At the r²SCAN level, CdLaAu2Zn2 in C2/m (on the lattice of MgLaAu2Zn2) shows a θD^el of 197.3 K. According to r²SCAN, Zr4HfAlN6 in C2/m has a θD^el of 537.6 K. According to r²SCAN, Cu3Ni3Cd2 in Pmmm (on the lattice of Pt3Ni3Cd2) has a θD^el of 281.7 K. According to r²SCAN, niobium ruthenium germanide (NbRuGe) in P-6m2 has a θD^el of 411.6 K. According to SG4, rubidium aluminum bismuth hydride (RbAlBiH) in P3m1 has a θD^el of 189.6 K. According to PBEsol, tantalum molybdenum nitride (TaMoN2) in Pmma has a θD^el of 594.3 K. At the r²SCAN level, BAlPSb in P-4m2 shows a θD^el of 414.0 K. At the r²SCAN level, the Ag-Au compound Ag5Au3 in P2/m shows a θD^el of 191.4 K.